compound	symmetry	case	method	work function [eV]
DyZn5	P6/mmm	(21-31) surface	r2SCAN	4.17
Sn$_5$SbTe$_4$(114) surface	I4/mmm	-	r2SCAN	4.50
CoAl$_6$(100) surface	Cmcm	spin polarization neglected	r2SCAN	4.23
YAuIn2	Cmcm	(130) surface	r2SCAN	3.88
Zr$_2$Nb$_2$C$_3$(10$\bar{1}$7) surface	R$\bar{3}$m	-	r²SCAN+rVV10	4.00
TbCd$_3$(10$\bar{1}$0) surface	P6$_3$/mmc	-	r2SCAN	4.04
Hf3AlN	Cmcm	(010) surface	r²SCAN+rVV10	4.81
Sc$_5$Si$_6$(131) surface	Cmmm	-	r2SCAN	4.13
HfIrAl$_5$(112) surface	P4/mmm	-	r2SCAN	4.64
Nb$_3$C(100) surface	Pmmn	-	r2SCAN	4.36
ZrSi2-type titanium digermanide(041) surface	-	-	r2SCAN	4.69
FeCo$_4$(210) surface	I4/m	-	r2SCAN	4.60